Simulation summary

We ran r²SCAN + SOC on free carriers (electrons) in AgCaP [P-62m] (remark: The undoped crystal's own electrons and holes change the coefficient by 10 μV/K or more up to 10¹⁸ per cm³ at 300 K, up to 10¹⁹ at 600 K and up to 10¹⁹ at 900 K, and the second set's often at heavier doping and lower temperature too. Those values, of which some even have their sign reversed, hang on the gap, and on giving electrons and holes the same relaxation time. r2SCAN usually makes a gap too narrow. HSE06 gives these bands a gap of 0.18 eV) and found that its Seebeck coefficient at 900 K (doping 1e+18 per cm³) is 7 μV/K, its Seebeck coefficient at 900 K (doping 1e+19 per cm³) is -45 μV/K and its Seebeck coefficient at 900 K (doping 1e+20 per cm³) is -84 μV/K.